| formula | space group | system | measured | method | remark | result |
|---|---|---|---|---|---|---|
| IrGaO₄ | I4₁md, tetragonal | - | - | OFR2 | - | density of states within about 0.4 eV of the Fermi level 0.400 states/eV per atom |
| Li₂TeCl₆ | P-31m, trigonal | neutral Li vacancy, 27-atom cell, from the pure elements | - | r2SCAN+D3(BJ) | - | defect formation energy 4.52 eV |
| SnI2 | C2/m | - | band gap 2.4 eV | r2SCAN+rVV10 | - | computed band gap 1.82 eV |
| Nb₃Au₂ | I4/mmm, tetragonal | substitutional Lu impurity at the Nb site (next to 5 Au and 9 Nb), 1 in 15 | - | HSE06 hybrid DFT | - | substitution energy -0.05 eV |
| InBi | P4/nmm, tetragonal | substitutional Al impurity at the In site, 1 in 16 | - | GGA-PBEsol | - | lattice constant a 4.888 Å; lattice constant c 4.870 Å; mean distance from the doped site to its 12 nearest neighbours 3.412 Å; change in volume per atom -0.602 % |
| CrAl₄(001) surface | I4/m, tetragonal | 10.3 Å film | - | DFT-LDA | doubtful | work function 4.44 eV |
| CsCNSe | Pnma | (100) surface, 8.1 Å film | - | HSE06 hybrid DFT | - | ionization energy 5.93 eV |
| Ru₂Al₃ | I4/mmm, tetragonal | substitutional Ag impurity at the Al site (next to 6 Al and 8 Ru), 1 in 15 | - | v2-sregTM | - | density of states within about 0.4 eV of the Fermi level 0.342 states/eV per atom |
| Ti₆NiAl₂ | P-62m, hexagonal | neutral Ti vacancy (14-fold site), 27-atom cell, from the pure elements | - | HSE06 hybrid DFT | doubtful: it includes the strain energy of another functional's geometry | defect formation energy 3.05 eV |
| Ag₂Cu₃ | Fmmm, orthorhombic | - | - | r2SCAN meta-GGA | - | volume 13.9 Å³/atom |
| La2Y4Sn3O2 | I4/mmm | - | - | HSE06 hybrid DFT | - | density of states within about 0.4 eV of the Fermi level 0.464 states/eV per atom |
| CaAuBi₂ | I4/mmm, tetragonal | - | - | r2SCAN meta-GGA | - | elastic constant C33 57.80 GPa; elastic constant C44 7.05 GPa; Poisson's ratio (Hill average) 0.389; longitudinal speed of sound in a polycrystal 2.542 km/s; transverse speed of sound in a polycrystal 1.082 km/s; elastic Debye temperature 121.5 K |
| GaAl₂N₃(10-10) surface | P31m, trigonal | 14.1 Å film | - | r2SCAN meta-GGA | - | surface energy 2.26 J/m2 |
| K₂NaI₃ | Immm, orthorhombic | - | - | GGA-PBEsol | - | energy of formation -1.56 eV/atom |
| BaAgSb(100) surface | I4₁md, tetragonal | 4.7 Å film | - | r2SCAN+SOC | doubtful: it includes the strain energy of another functional's geometry | surface energy 0.64 J/m2 |
| HgZn5Se6 | P1 | Al substituting for Zn (site 1 of 5), 1 in 20 | - | PBEsol+D3 | doubtful: it includes the strain energy of another functional's geometry | substitution energy 0.58 eV |